Computed values

A surface Ga atom (bonded to 3 N, and to O of the adsorbate; 0.1 Å above the adsorbate-free surface's top heavy atom) beside reacted iPrOH (split into C3H7O (on Ga) and H (on N)) on clean (10-10)-oriented GaN surface (1.01 nm⁻² coverage) was studied in r2SCAN ΔSCF on r2SCAN+rVV10 geometries (remark: its lab check passed, but had no case like this; its calibration, in a metal, may not carry over; other products may be lower), where its Ga 2p3/2 BE (vs. E_vac of the adsorbate-free surface, one-point calibration to experiment) equals 1121.72 eV.
A surface Ga atom (bonded to 5 O, and to Cl of the adsorbate; 1.8 Å below the adsorbate-free surface's top heavy atom) beside the adsorbed product of the step O-H* + AlCl3 → O-AlCl2* + HCl on hydroxylated (010) surface of β-Ga2O3 with OH densities of 5.8 nm⁻² (terminal) and 5.8 nm⁻² (bridging) (0.73 nm⁻² coverage) was studied in r2SCAN ΔSCF on r2SCAN+rVV10 geometries (remark: its lab check passed, but had no case like this; its calibration, in a metal, may not carry over; the product may have lower forms), where its Ga 2p3/2 BE (vs. E_vac of the adsorbate-free surface, one-point calibration to experiment) equals 1122.56 eV.
Within r2SCAN ΔSCF on r2SCAN+rVV10 geometries, a Ga atom (in Cl2Ga; bonded to 2 Cl, and to Co and Si of the surface) of reacted GaCl3 (split into Cl2Ga (on Co and Si) and Cl (on Co and Si)) on CoSi2(111) (bare, Si-Co-Si termination) (0.91 nm⁻² coverage) (remark: its lab check passed, but had no case like this; its calibration, in a metal, may not carry over; other products may be lower) is found to have a Ga 2p3/2 BE (vs. E_F, one-point calibration to experiment) of 1117.29 eV.
A Ga atom (in C4H12GaN2; bonded to 2 N, and to 2 O of the surface) of the adsorbed product of the step O-H* + Ga(NMe2)3 → O-Ga(NMe2)2* + HNMe2 on monoclinic HfO2(-111) hydroxylated to 2.3 bridged and 2.3 terminal OH groups/nm² (0.76 nm⁻² coverage) was studied in r2SCAN ΔSCF on r2SCAN+rVV10 geometries (remark: its lab check passed, but had no case like this; its calibration, in a metal, may not carry over; the product may have lower forms), where its Ga 2p3/2 BE (vs. E_vac of the adsorbate-free surface, one-point calibration to experiment) equals 1122.25 eV.
A Ga atom (in C2H6Ga; bonded to 2 C, and to N and Ti of the surface) of the adsorbed product of the step GaMe3 → GaMe2* + Me* on clean (100)-oriented TiN surface (0.86 nm⁻² coverage) was studied in r2SCAN ΔSCF on r2SCAN+rVV10 geometries (remark: its lab check passed, but had no case like this; the program warned about the relaxation's electronic state; its calibration, in a metal, may not carry over; the product may have lower forms), where its Ga 2p3/2 BE (vs. E_F, one-point calibration to experiment) equals 1116.27 eV.
Within PBEsol ΔSCF on r2SCAN+rVV10 geometries, a surface Ga atom (bonded to 3 As, and to N of the adsorbate; 0.6 Å below the adsorbate-free surface's top heavy atom) beside intact adsorbed N2H4 on bare In0.5Ga0.5As(110) (coverage 0.69 per nm²) (remark: its lab check passed, but had no case like this; the alloy is an ordered stand-in; its calibration, in a metal, may not carry over) is found to have a Ga 2p3/2 BE (vs. E_vac of the adsorbate-free surface, one-point calibration to experiment) of 1121.59 eV.
A surface Ga atom (bonded to 3 O, and to N of the adsorbate; 1.1 Å below the adsorbate-free surface's top heavy atom) beside the adsorbed product of the step O-Hf(NEtMe)3* + H2O → O-Hf(NEtMe)2(OH)* + HNEtMe (earlier: Hf(NEtMe)4 binds at O-H and loses NEtMe as HNEtMe) on amorphous InGaZnO4 with 6.9 OH per nm² (coverage 0.86 per nm²) was studied in HSE06 ΔSCF on r2SCAN+rVV10 geometries (remark: its lab check passed, but had no case like this; one small patch, and a learned potential made the glass; the surface is metastable, as it has a lower form; its calibration, in a metal, may not carry over; the product may have lower forms), where its Ga 2p3/2 BE (vs. E_vac of the adsorbate-free surface, one-point calibration to experiment) equals 1122.04 eV.
A Ga atom (bonded to 3 Br, and to O of the surface) of intact adsorbed GaBr3 on SiO2(101) (α-cristobalite, single SiOH: 4.9 nm⁻²) (0.61 nm⁻² coverage) was studied in HSE06 ΔSCF on r2SCAN+rVV10 geometries (remark: its lab check passed, but had no case like this; its calibration, in a metal, may not carry over), where its Ga 2p3/2 BE (vs. E_vac of the adsorbate-free surface, one-point calibration to experiment) equals 1124.48 eV.